{"compound": "bilayer of BiTeI (I-Bi-Te from the bottom) on BiTeI (Te-Bi-I from the bottom) midway between AbC AcB and AbC BaC stacking", "system": "anion positions in capital letters, lowest atomic plane first", "method": "rev-vdW-DF2", "remark": "not checked against measurements; sensitive to the choice of valence shells", "total energy relative to the AbC AcB stacking [meV per unit cell]": 17.82, "d_int (distance between the layers' facing atomic planes) [Å]": 3.424}
{"compound": "bilayer of PtSSe (Se-Pt-S from the bottom) on HfS2 in AbC BaC stacking", "system": "bottom-up stacking notation, uppercase anions, strained into a commensurate 1×1 cell", "method": "DFT (LDA)", "remark": "not checked against measurements", "total energy relative to the AbC AcB stacking [meV per unit cell]": 24.99, "d_int (distance between the layers' facing atomic planes) [Å]": 2.977, "electrostatic potential difference (vacuum above minus vacuum below) [mV]": -801.4, "in-plane rigid-layer mode frequency [1/cm]": 10.5, "ω_LBM (rigid layers) [1/cm]": 27.3}
{"compound": "antiparallel bilayer of CdI2-type ZnI2 midway between AbC AcB and AbC BaC stacking", "system": "anion positions in capital letters, lowest atomic plane first", "method": "r²SCAN+rVV10", "remark": "not checked against measurements", "total energy relative to the AbC AcB stacking [meV per unit cell]": 13.86, "d_int (distance between the layers' facing atomic planes) [Å]": 3.683}
{"compound": "HfSSe/ZrS2 heterobilayer (HfSSe on top, ordered Se-Hf-S from the bottom) at the midpoint between the AbC AcB and AbC BaC stackings", "system": "bottom-up stacking notation, uppercase anions, strained into a commensurate 1×1 cell", "method": "optB86b-vdW", "remark": "not checked against measurements; sensitive to the choice of valence shells", "total energy relative to the AbC AcB stacking [meV per unit cell]": 14.81, "d_int (distance between the layers' facing atomic planes) [Å]": 3.141}
{"compound": "SnSSe/HfSe2 heterobilayer (SnSSe on top, ordered S-Sn-Se from the bottom) at the midpoint between the AbC AcB and AbC BaC stackings", "system": "bottom-up stacking notation, uppercase anions, strained into a commensurate 1×1 cell", "method": "DFT (LDA)", "remark": "not checked against measurements; rough, as the gap is nearly or fully closed", "total energy relative to the AbC AcB stacking [meV per unit cell]": 23.38, "d_int (distance between the layers' facing atomic planes) [Å]": 2.972, "electrostatic potential difference (vacuum above minus vacuum below) [mV]": 213.8}
{"compound": "bilayer of ZrSSe (Se-Zr-S from the bottom) on PtSe2 in AbC BaC stacking", "system": "bottom-up stacking notation, uppercase anions, strained into a commensurate 1×1 cell", "method": "DFT (LDA)", "remark": "not checked against measurements", "total energy relative to the AbC AcB stacking [meV per unit cell]": -24.13, "d_int (distance between the layers' facing atomic planes) [Å]": 2.831, "electrostatic potential difference (vacuum above minus vacuum below) [mV]": 8.4, "in-plane rigid-layer mode frequency [1/cm]": 18.8, "ω_LBM (rigid layers) [1/cm]": 36.2}
{"compound": "bilayer of SnSSe (S-Sn-Se from the bottom) on ZrS2 in AbC BaC stacking", "system": "bottom-up stacking notation, uppercase anions, strained into a commensurate 1×1 cell", "method": "r²SCAN+rVV10", "remark": "not checked against measurements", "total energy relative to the AbC AcB stacking [meV per unit cell]": 9.57, "d_int (distance between the layers' facing atomic planes) [Å]": 3.083, "electrostatic potential difference (vacuum above minus vacuum below) [mV]": 273.4, "in-plane rigid-layer mode frequency [1/cm]": 15.2, "ω_LBM (rigid layers) [1/cm]": 33.1, "interlayer charge transfer (electrons moved from the lower to the upper layer) [×10¹² cm⁻²]": 1.12}
{"compound": "bilayer of HfSSe (S-Hf-Se from the bottom) in AbC CbA stacking", "system": "anion positions in capital letters, lowest atomic plane first", "method": "r²SCAN+rVV10", "remark": "not checked against measurements", "total energy relative to the AbC AcB stacking [meV per unit cell]": 62.70, "d_int (distance between the layers' facing atomic planes) [Å]": 3.663, "electrostatic potential difference (vacuum above minus vacuum below) [mV]": -117.3}
{"compound": "antiparallel bilayer of CdI2-type PbCl2 midway between AbC AcB and AbC BaC stacking", "system": "anion positions in capital letters, lowest atomic plane first", "method": "HSE06-D3(BJ) on r²SCAN+rVV10 geometries", "remark": "not checked against measurements; sensitive to the layer spacing, which this method didn't relax", "total energy relative to the AbC AcB stacking [meV per unit cell]": 33.15}
{"compound": "AbC CbA-stacked antiparallel heterobilayer of CdCl2 (top) and SnSe2 (bottom)", "system": "bottom-up stacking notation, uppercase anions, strained into a commensurate 1×1 cell", "method": "rev-vdW-DF2", "remark": "not checked against measurements; sensitive to the choice of valence shells", "total energy relative to the AbC AcB stacking [meV per unit cell]": 62.02, "d_int (distance between the layers' facing atomic planes) [Å]": 3.722}
{"compound": "bilayer of SnSSe (Se-Sn-S from the bottom) on PtSe2 in AbC BaC stacking", "system": "bottom-up stacking notation, uppercase anions, strained into a commensurate 1×1 cell", "method": "r²SCAN+rVV10", "remark": "not checked against measurements", "total energy relative to the AbC AcB stacking [meV per unit cell]": -6.47, "d_int (distance between the layers' facing atomic planes) [Å]": 3.146, "electrostatic potential difference (vacuum above minus vacuum below) [mV]": -268.7, "in-plane rigid-layer mode frequency [1/cm]": 14.4, "ω_LBM (rigid layers) [1/cm]": 27.2, "interlayer charge transfer (electrons moved from the lower to the upper layer) [×10¹² cm⁻²]": -0.35}
{"compound": "an antiparallel bilayer of CdCl2 on ZrSe2 with its upper layer shifted 5/12 of the cell's long diagonal from AbC CbA stacking", "system": "sites lettered from the bottom, anions in capitals, strained to a common lattice, AbC AcB is at 1/3", "method": "r²SCAN+rVV10", "remark": "not checked against measurements", "total energy relative to the AbC AcB stacking [meV per unit cell]": 9.14, "d_int (distance between the layers' facing atomic planes) [Å]": 3.149, "electrostatic potential difference (vacuum above minus vacuum below) [mV]": 58.6}